Simulation summary

Crystal, Symmetry, System, Theory, Remark, Result
Pt3AgNi4, P2/m, -, PBEsol+DMFT, -, maximum long-time d-shell magnetic moment in the paramagnetic phase 0.591 Bohr magnetons; maximum instantaneous local moment of a d shell 1.055 Bohr magnetons; quasiparticle mass enhancement 2.344
Ag6AsPO8, R3, -3% biaxial strain parallel to (10-10), PBEsol, doubtful: the cell isn't fully relaxed, theoretical minimum vertical band gap 0.449 eV
CsReCl6, R-3m, -, TASK, -, total magnetic moment per atom 0.3 Bohr magnetons per atom
Ti4NbN4, I4/m, -, r2SCAN+SOC, -, formation energy per atom -1.7 eV/atom
Ru2As3P, Pm, -, PET-OMAD-S (machine-learned potential), -, formation energy per atom -0.5 eV/atom
Fe2PtNi4, Imm2, -, BEEF-vdW, -, total magnetic moment per atom 1.2 Bohr magnetons per atom
TiMn2Fe5, I4/mmm, +1.5% biaxial strain parallel to (001), r²SCAN, doubtful, volume 13 Å³ per atom
CuAu-ordered InAlAs2, -, at 2 gigapascals, r²SCAN, -, lattice constant a 4.120 Å; c-axis lattice parameter 5.837 Å; D_calc 4.888 g/cc; mean distance to the closest neighbouring atom 2.490 Å
Cu3Li, Pm-3m, -, LDA, doubtful, average vF 7.784 10⁵ m/s
Ag4Ru5, I4/mmm, -, PBEsol, -, volume 15 Å³ per atom
Ca2CuGe2, C2/m, -, LDA, -, average DOS within approximately ±0.2 eV of the Fermi level 0.321 states/eV per atom
InAl5P6, C222, -0.75% biaxial strain in the (001) plane, PBEsol, -, volume 21 Å³ per atom
CdB2O4, I4/m, -, PBEsol, -, directionally averaged hole effective mass (harmonic mean) 1.480 m0
Al5Ga2P6As, R3m, at 4 gigapascals, HSE06, -, ΔV/V -4.088 %
IrCuAl2, Cmme, -, LDA, -, average DOS within approximately ±0.2 eV of the Fermi level 0.081 states/eV per atom
TiScBr6, R-3, -, r2SCAN+SOC, -, total magnetic moment per atom 0.1 Bohr magnetons per atom
Nb5Ag2, I4/mmm, -, MGGAC, -, theoretical bandgap 0.0 eV
NpSO5, -, "atomically thin sheet, both in-plane lattice constants changed by +1.2%", HSE06, -, highest spin magnetic moment among all atomic sites 0.787 Bohr magnetons
YWF6, Fm-3m, +1% biaxial strain parallel to (001), r²SCAN, -, average DOS within approximately ±0.2 eV of the Fermi level 1.736 states/eV per atom; E(ε) − E(0) 2.451 meV/atom; mean in-plane normal stress in the tension-positive convention 2.394 GPa
Fe2Pt, P-3m1, at 5 gigapascals, PET-OMat-S (machine-learned potential), -, volume 13 Å³ per atom
AsN9, R-3, -, rev-vdW-DF2, -, directionally averaged hole effective mass (harmonic mean) 2.642 m0
Li3SbSSe3, R3m, -, SevenNet-0 (machine-learned potential), -, volume 32 Å³ per atom
Ni5PdIn9, P31m, -, HSE06, -, average DOS within approximately ±0.4 eV of the Fermi level 0.258 states/eV per atom
α-KrF2, I4/mmm, at 4 gigapascals, LDA, doubtful, directionally averaged hole effective mass (harmonic mean) 1.543 m0